First-principles data

- MnI2 in P-3m1: HSE06 hybrid DFT largest atomic magnetic moment 4.62 μ_B, μ_0M_s 0.00 T; vs experimental value: ordered moment 4.6 μB (CdI2 type, for Mn, helimagnetic phase)